An ordered monolayer of the carboxylic acid C12H25NO2 (R-COOH → RCOO* + H*, R = 11-aminoundecyl, H* on a surface anion) on bare AlN(10$\bar{1}$0) surface (Γ = 4.32 molecules nm⁻², 2/cell) was studied in rev-vdW-DF2 (remark: this kind of calculation missed its lab check), where its monolayer thickness (from the uncoated surface's top atom to the molecules', not counting H) equals 14.2 Å.